We ran DD-r2SCAN + one-dimensional multiphonon theory with HSE06 coupling on interstitial Cu in monoclinic HfO2 [P21/c] (net spin 1 μB at charge 0 and 0 μB at charge -1) (remark: one charge is never the lowest (negative U); such values missed their lab check badly, and real capture can be far faster) and found that its electron capture cross-section σn at room temperature via direct multiphonon emission, defect charge q = 0 before capture is 1.2e-14 cm².